formula, case, method, remark, result
SiCl2I2 adsorbed on Ru/Si-terminated CsCl-type RuSi(110), -, rev-vdW-DF2, "some starts fell apart, so it may be short-lived", closest I(ads)–Ru(surf) contact 2.80 Å; maximum Cl–Si bond distance in the adsorbate 2.06 Å; r(Si–I) within the adsorbate 2.52 Å
"SiH2I2 on Ru(0001) precovered with 0.25 ML O in hcp sites, (2×2) cell", "coverage 0.99 × 10¹⁴ cm⁻², molecular state", rev-vdW-DF2, "at best metastable, as a reacted form is lower in r2SCAN+rVV10", shortest bond length between an I atom of the adsorbate and an Ru atom of the surface 2.69 Å